First-principles data

Calculations on YScPt$_{2}$Bi$_{2}$ (No. 115) with HSE06 (remark: doubtful: it includes the strain energy of another functional's geometry) yield an enthalpy of mixing ΔH$_{mix}$ from the F$\bar{4}$3m end members YPtBi and ScPtBi of 8.552 meV atom⁻¹.